Calculated properties

According to LDA, CdSiN2 in I-42d ((001) plane strained biaxially by +2.4%, remaining dimensions unchanged) has a calculated minimum direct band gap of 2.209 eV.

According to HISS, Hg2OS in Cm has a V/N of 20.7 Å3/atom.

At the r²SCAN level, Ti2AuZn in I4/mmm (on the lattice of Ti2PdZn) shows an in-plane ρλ product of 5.665 10⁻¹⁶ Ω m² and a ρ0 × λ (∥ c) of 12.58 10⁻¹⁶ Ω m².

At the SCAN+rVV10 level, ordered SnSe0.6Te0.4 in Immm shows a V/N of 28.8 Å3/atom.

According to r²SCAN, A15 Nb3Rh has a formation enthalpy of -0.32 eV per atom.

At the r²SCAN level, ordered K0.5Na0.5NbO3 in R3m shows a calculated bandgap of 2.77 eV.

At the HSE level, ordered Cd0.5Zn0.5GeSb2 in I-4 (cell parameters taken from CdZnSn2Sb4) shows a calculated bandgap of 0.00 eV.

According to SOGGA, Hg2ZnSe3 in P3m1 (under 8 GPa pressure) has a V/N of 23.6 Å3/atom.